formula  symmetry  case  theory  remark  result
monoclinic zirconia  -  interstitial nitrogen, total magnetic moment 1 μB for q = -2 and 0 μB for q = -3  DD-r2SCAN  one charge is never the lowest (negative U); such values missed their lab check  vertical emission energy if radiative (electron capture at charge -2) 0.91 eV; vertical photoionization energy (electron release from charge -3) 4.47 eV
α-quartz SiO2  P3221  S on O's site next to Zr on Si's site, net spin 1 μB at charge +3 and 0 μB at charge +2, in a metastable form at charge +2  HSE06  it has rearranged away from the named sites; an unsure charge correction; such energies were too low in their lab check  vertical emission energy if radiative (electron capture at charge +3) 5.25 eV; vertical photoionization energy (hole release from charge +3) 2.57 eV
hexagonal gallium nitride  -  complex of lithium replacing gallium and interstitial fluorine, total magnetic moment 1 μB for q = 0 and 0 μB for q = -1  r2SCAN  the same atoms are lower as another defect; such energies were too low in their lab check  vertical emission energy if radiative (electron capture at charge 0) 1.21 eV; vertical photoionization energy (hole release from charge 0) 1.15 eV
monoclinic gallium oxide  -  complex of fluorine replacing oxygen and a gallium vacancy, with the Ga site 4-coordinated by O (⟨d⟩ = 1.84 Å) and the O site 3-coordinated by Ga (⟨d⟩ = 1.91 Å), net spin moment 1 μ_B at q = -1, 0 μ_B at q = -2, q = -2 metastable  r2SCAN  the host also self-traps holes; such energies were too low in their lab check  vertical emission energy if radiative (hole capture at charge -2) 0.51 eV; vertical photoionization energy (hole release from charge -1) 2.53 eV
corundum (alumina)  -  mercury replacing aluminum, total magnetic moment 1 μB for q = +2 and 2 μB for q = +1  DD-r2SCAN  such values missed their lab check  vertical emission energy if radiative (electron capture at charge +2) 7.84 eV; vertical photoionization energy (electron release from charge +1) 10.09 eV; vertical emission energy if radiative (hole capture at charge +1) 0.06 eV; vertical photoionization energy (hole release from charge +2) 2.31 eV
silicon-I  -  complex of a substitutional antimony impurity and a silicon interstitial, total magnetic moment 1 μB for q = 0 and 0 μB for q = -1  HISS  it has rearranged away from the named sites; such values missed their lab check  vertical emission energy if radiative (electron capture at charge 0) 0.31 eV; vertical photoionization energy (electron release from charge -1) 0.40 eV; vertical emission energy if radiative (hole capture at charge -1) 1.01 eV; vertical photoionization energy (hole release from charge 0) 1.11 eV
h-boron nitride  -  nitrogen vacancy, total magnetic moment 1 μB for q = 0 and 0 μB for q = -1  HISS  such values missed their lab check  vertical emission energy if radiative (electron capture at charge 0) 0.58 eV; vertical photoionization energy (electron release from charge -1) 2.24 eV; vertical emission energy if radiative (hole capture at charge -1) 4.02 eV; vertical photoionization energy (hole release from charge 0) 5.68 eV
sphalerite-type cadmium telluride  -  gold replacing cadmium, total magnetic moment 1 μB for q = 0 and 0 μB for q = -1  HSE06  such energies were too low in their lab check  vertical emission energy if radiative (electron capture at charge 0) 1.03 eV; vertical photoionization energy (electron release from charge -1) 1.30 eV; vertical emission energy if radiative (hole capture at charge -1) 0.22 eV; vertical photoionization energy (hole release from charge 0) 0.48 eV